{"formula": "hexagonal lanthanum sesquioxide", "case": "Cr-on-La substitution (CrLa), charge 0, spin 3/2, about Cs symmetry, nucleus: La with 7 O at 2.36 to 2.80 Å, 3.97 Å from the atom with the most spin, mean of 2 alike", "xc": "r2SCAN on HSE06 geometries", "remark": "hardly checked against measurements for such a metal; the isotropic part lacks core polarization", "isotropic HFCC for lanthanum-139 [MHz]": 5.28, "¹³⁹La dipolar hyperfine term A_dip (A∥ = A_iso + 2A_dip) [MHz]": 0.43}
{"formula": "monoclinic hafnium(IV) oxide", "sg": "P21/c, monoclinic", "case": "La–Li complex (La_Hf–Li_i), charge +2, spin 1, about C1 symmetry, nucleus: La with 7 O at 2.29 to 2.44 Å, part of the defect, 2.38 Å from the atom with the most spin", "xc": "HSE06", "remark": "the isotropic part lacks core polarization", "isotropic HFCC for lanthanum-139 [MHz]": 89.2, "¹³⁹La dipolar hyperfine term A_dip (A∥ = A_iso + 2A_dip) [MHz]": -16.5}
{"formula": "HfZrO4", "sg": "Pc", "case": "La on Hf's site next to W on Hf's site, polar orthorhombic phase, Hf and Zr in alternate (001) planes, charge -1, spin 1, about C1 symmetry, nucleus: La with 8 O at 2.23 to 2.92 Å, part of the defect, 3.68 Å from the atom with the most spin", "xc": "DD-PBE0 on HSE06 geometries", "remark": "hardly checked against measurements for such a metal; the isotropic part lacks core polarization", "isotropic HFCC for lanthanum-139 [MHz]": 1.18, "¹³⁹La dipolar hyperfine term A_dip (A∥ = A_iso + 2A_dip) [MHz]": 0.62}
{"formula": "tetragonal hafnium(IV) silicate (HfSiO4)", "sg": "I41/amd, tetragonal", "case": "La–H complex (La_Hf–H_i), charge +2, spin 1, about C1 symmetry, nucleus: La with 8 O at 2.33 to 2.47 Å and 1 H at 2.65 Å, part of the defect, 4.78 Å from the atom with the most spin", "xc": "PBEsol on HSE06 geometries", "remark": "the defect's images may have set the spin's place; the isotropic part lacks core polarization", "isotropic HFCC for lanthanum-139 [MHz]": 19.5, "¹³⁹La dipolar hyperfine term A_dip (A∥ = A_iso + 2A_dip) [MHz]": -5.96}
{"formula": "tetragonal zirconium(IV) silicate (ZrSiO4)", "sg": "I41/amd, tetragonal", "case": "La–La complex (LaZr–LaZr), charge +2, spin 2, about C2 symmetry, nucleus: La with 8 O at 2.30 to 2.73 Å, part of the defect, 4.85 Å from the atom with the most spin, mean of 2 alike", "xc": "HSE06", "remark": "the defect's images may have set the spin's place; the isotropic part lacks core polarization", "isotropic HFCC for lanthanum-139 [MHz]": 3.22, "¹³⁹La dipolar hyperfine term A_dip (A∥ = A_iso + 2A_dip) [MHz]": -2.63}